First-principles data

- Al2TaNbS8 (Immm): LDA formation energy -1.0 eV/atom